[r²SCAN] GaAu5Ba2, (100)-oriented film, about 10 Å thick (on the ordered crystal's own axes), with Cu for the outermost Au: work function = 3.49 eV
[PBEsol] Hf3Ti4C7 in R-3m: density of states within about 0.4 eV of the Fermi level = 0.167 states/eV per atom, shear modulus (Hill average) = 181.9 GPa, Young's modulus (Hill average) = 440.9 GPa, elastic constant C11 = 491.5 GPa, elastic constant C12 = 130.2 GPa, elastic constant C13 = 144.2 GPa
[PET-OMAD-S (machine-learned potential)] VRuAg2 in P4/nmm: volume = 15.1 Å³ per atom
[r²SCAN+rVV10] Ga8As5Sb3 in No. 25, neutral antisite As on the Ga sublattice (site 1 of 6), 32-atom cell: net spin moment of the cell = 0.072 μB, largest spin moment on one atom = 0.011 μB
[r²SCAN+SOC] SrCaPdGa in Amm2, (010) surface, 10.9 Å film: theoretical band gap = 0.00 eV
[PBEsol] BiCe2Li6As3 in No. 8: net moment = 0.16 μB per atom
[HISS] PtBaTeO6 in No. 149: mean electron mass = 1.47 electron masses
[PET-MAD-S 1.6 (machine-learned potential)] GaInAg2Se2Te2 in No. 5, (100) slab, 12.5 Å film: surface energy = 0.54 J/m²